| Compound | System | Functional | O–H bond length for the most positively charged H [Å] | Zero-point energy [kJ/mol] | Coordination number of Fe |
|---|---|---|---|---|---|
| aqueous [FeCl(H2O)5]⁺ | octahedral, quintet | B3LYP-D4/C-PCM with no outer waters | 0.971 | 319.7 | 6 |